DFT-PBE run on FePtNi2 (Pmm2), (001) biaxial strain, ε = -1.5% finished: DOS within ~0.2 eV of EF = 0.846 states/eV per atom, spin polarization near the Fermi level = -57.18 %, maximum local spin moment = 3.037 Bohr magnetons, strain-induced change in total energy = 5.065 meV atom⁻¹, half-trace of the in-plane stress tensor (compression negative) = -4.341 GPa
LAK run on CuRhAs (P-62m) finished: DOS within ~0.2 eV of EF = 0.384 states/eV per atom
DFT-PBE run on CrSe (P63mc) finished: DOS within ~0.2 eV of EF = 0.718 states/eV per atom, ⟨vF⟩ = 3.018 10⁵ m/s, spin polarization near the Fermi level = 100 %, maximum local spin moment = 3.473 Bohr magnetons, energy per atom referenced to the NiAs-type structure = 129.9 meV atom⁻¹ [experiment: CrSe (phase not stated): ordered moment 2.9 μB (for Cr, in the basal plane, only the component perpendicular to c; non-collinear umbrella structure, total moment is larger, neutron diffraction)]
rev-vdW-DF2 run on RuMoN2 (R-3m) finished: DOS within ~0.2 eV of EF = 0.733 states/eV per atom, ⟨vF⟩ = 4.479 10⁵ m/s
DFT-r2SCAN run on MoReS3Se, two-dimensional (2D) nanosheet, uniaxial strain εxx = +0.75%, x ∥ shortest lattice vector finished: DOS within ~0.2 eV of EF = 0.469 states/eV per atom
DFT-PBEsol run on rock-salt InAs finished: DOS within ~0.2 eV of EF = 0.564 states/eV per atom, ⟨vF⟩ = 8.504 10⁵ m/s, VRH shear modulus G = 28.46 GPa, E_Hill = 75.48 GPa, elastic stiffness constant C11 = 152.1 GPa, elastic stiffness constant C12 = 32.52 GPa [experiment: InAs (F-43m): shear modulus 28 GPa, Young's modulus 74 GPa]
DFT-r2SCAN run on AgCd (Pm-3m) finished: DOS within ~0.2 eV of EF = 0.245 states/eV per atom, ⟨vF⟩ = 15.10 10⁵ m/s
MS2 run on B2 YZn finished: DOS within ~0.2 eV of EF = 1.043 states/eV per atom, ⟨vF⟩ = 3.298 10⁵ m/s
DFT (LDA) run on MoReS4, two-dimensional (2D) nanosheet, ε_biax = -0.8% in plane finished: DOS within ~0.2 eV of EF = 0.466 states/eV per atom, strain-induced change in total energy = 1.405 meV atom⁻¹, average in-plane stress σ2D (+ tensile, − compressive) = -1.061 N/m
DFT-PBEsol run on CuGaS2 (P3m1), (0001) biaxial strain, ε = -2% (remark: doubtful) finished: DOS within ~0.2 eV of EF = 0.088 states/eV per atom, half-trace of the in-plane stress tensor (compression negative) = -3.257 GPa
DFT-PBEsol run on Ti3Ta2Co4Cu (P4mm), on the lattice of Ti3Ta2Ru4Cu finished: DOS within ~0.2 eV of EF = 1.059 states/eV per atom, spin polarization near the Fermi level = 25.21 %, maximum local spin moment = 1.200 Bohr magnetons
DFT-PBEsol run on RuCoSnAl (P4mm), (001) biaxial strain, ε = +1% finished: DOS within ~0.2 eV of EF = 0.404 states/eV per atom, spin polarization near the Fermi level = -9.34 %, maximum local spin moment = 0.395 Bohr magnetons, strain-induced change in total energy = 2.857 meV atom⁻¹, half-trace of the in-plane stress tensor (compression negative) = 3.318 GPa
DFT-PBEsol run on WS2, two-dimensional (2D) nanosheet, uniaxial strain εxx = +6%, x ∥ shortest lattice vector finished: DOS within ~0.2 eV of EF = 0.342 states/eV per atom, strain-induced change in total energy = 32.02 meV atom⁻¹, in-plane uniaxial stress (+ tensile, − compressive) = 5.180 N/m
DFT-r2SCAN run on SnZnO2 (C2/m) finished: DOS within ~0.2 eV of EF = 0.109 states/eV per atom
DFT-PBEsol run on CoCuSi4 (R-3m), (0001) biaxial strain, ε = +4.5% finished: DOS within ~0.2 eV of EF = 0.310 states/eV per atom, strain-induced change in total energy = 41.24 meV atom⁻¹, half-trace of the in-plane stress tensor (compression negative) = 10.60 GPa
DFT-PBEsol run on Mn3Fe3Pb2 (P-6m2) finished: DOS within ~0.2 eV of EF = 0.765 states/eV per atom, spin polarization near the Fermi level = 26.36 %, maximum local spin moment = 1.960 Bohr magnetons
DFT-PBEsol run on ordered Hf0.5Ti0.5NbC2 (C2/m), (100) biaxial strain, ε = -1% finished: DOS within ~0.2 eV of EF = 0.319 states/eV per atom, strain-induced change in total energy = 4.261 meV atom⁻¹, half-trace of the in-plane stress tensor (compression negative) = -6.072 GPa
r2SCAN+D3(BJ) run on AgAlO2 (P4/mmm) (remark: doubtful) finished: DOS within ~0.2 eV of EF = 0.076 states/eV per atom
WC run on BaPbH6 (R-3m) (remark: doubtful) finished: DOS within ~0.2 eV of EF = 0.030 states/eV per atom
WC run on η-AuSn4 (Ccce), +0.5% biaxial strain in the (001) plane finished: DOS within ~0.2 eV of EF = 0.458 states/eV per atom
PW91 run on SiGa (P63/mmc) finished: DOS within ~0.2 eV of EF = 0.413 states/eV per atom, ⟨vF⟩ = 12.20 10⁵ m/s
vdW-DF-cx run on Ag5CdSn2 (Pmm2) finished: DOS within ~0.2 eV of EF = 0.251 states/eV per atom
DFT-PBEsol run on ordered Sn2.5Ge0.5C2 (R3m), 15 GPa finished: DOS within ~0.2 eV of EF = 0.167 states/eV per atom
DFT-PBEsol run on CuSnF6 (R-3), +2% strain applied along the [0001] axis finished: DOS within ~0.2 eV of EF = 0.515 states/eV per atom, spin polarization near the Fermi level = -100 %, maximum local spin moment = 0.768 Bohr magnetons, strain-induced change in total energy = 1.065 meV atom⁻¹, uniaxial stress (+ tensile, − compressive) = 1.038 GPa
SCAN run on IrCoNi2Si4 (Pm), +2.4% biaxial strain in the (001) plane, other dimensions held finished: DOS within ~0.2 eV of EF = 0.333 states/eV per atom
DFT-PBEsol run on TaNbSe5 (I4mm) finished: DOS within ~0.2 eV of EF = 0.527 states/eV per atom
DFT-PBEsol run on Nb2VW3 (Cmmm) finished: DOS within ~0.2 eV of EF = 0.688 states/eV per atom
DFT-PBEsol run on HfTi3C3N (R3m), under biaxial strain of -1.5% in the (0001) plane, other dimensions fixed finished: DOS within ~0.2 eV of EF = 0.179 states/eV per atom, strain-induced change in total energy = 10.16 meV atom⁻¹, half-trace of the in-plane stress tensor (compression negative) = -10.63 GPa
DFT-PBEsol run on YHF (F-43m), 12 GPa finished: DOS within ~0.2 eV of EF = 0.369 states/eV per atom, ⟨vF⟩ = 4.747 10⁵ m/s
optB86b-vdW run on FeCoNi2 (Pmm2), -0.5% strain applied along the [001] axis finished: DOS within ~0.2 eV of EF = 1.037 states/eV per atom, ⟨vF⟩ = 2.614 10⁵ m/s, spin polarization near the Fermi level = -66.94 %, maximum local spin moment = 2.563 Bohr magnetons, strain-induced change in total energy = 0.198 meV atom⁻¹, uniaxial stress (+ tensile, − compressive) = -1.231 GPa
DFT (LDA) run on Pd2InSb (Pmn21) finished: DOS within ~0.2 eV of EF = 0.291 states/eV per atom
DFT-PBE run on GeSiCSn (Pmm2) finished: DOS within ~0.2 eV of EF = 0.318 states/eV per atom, ⟨vF⟩ = 7.645 10⁵ m/s